ZnGaPS [R3m, #160] by r2SCAN -> calculated band gap 2.28 eV
rutile SnO2 [P42/mnm, #136] by r2SCAN+rVV10 -> calculated band gap 1.82 eV [measured: band gap 3.5 eV (rutile)]
Cu5Ti5Ta4NbO25 [P21] by HSE06 -> calculated band gap 2.46 eV
BaCaY2S5 [P21/m, #11] by r2SCAN -> calculated band gap 1.75 eV
K2TlBi2F10 [Pmmm, #47], start: HSE06 by GW (G0W0@HSE06) -> calculated band gap 4.69 eV
Li2AlMoO4 [R-3m, #166] by r2SCAN+U -> calculated band gap 0.00 eV
WMn4B2 [Cmmm, #65] by r2SCAN -> calculated band gap 0.00 eV
Ni2CrO5 [I41/amd, #141] by HSE06 -> calculated band gap 1.46 eV
NiP2Se7 [P-3m1, #164] by r2SCAN+rVV10 -> calculated band gap 0.00 eV
Cs2AgBi [Cmcm, #63] by HSE06 -> calculated band gap 1.32 eV
BaYAuTe2Se [Cmcm] by HSE06 -> calculated band gap 1.33 eV
ordered AlTe0.5Se0.5 [P63mc, #186] by G0W0 with spin-orbit coupling -> calculated band gap 2.00 eV
In2MoO5 [Cc, #9] by r2SCAN+U -> calculated band gap 1.60 eV
ZnCO3·5H2O [P-1, #2] by HSE06 -> calculated band gap 5.99 eV
PbMgO(CO3) [Pnma] by HSE06 -> calculated band gap 3.90 eV
YBiO [P4/mmm, #123], ISPIN = 1 by r2SCAN+rVV10 -> calculated band gap 0.00 eV